Mo₃ReS₄Te₄ in Pm, No. 6 by r2SCAN+D3(BJ) -> distance from sulfur to the closest atom in its first coordination shell 2.393 Å, maximum distance from S to its first-shell neighbors 2.606 Å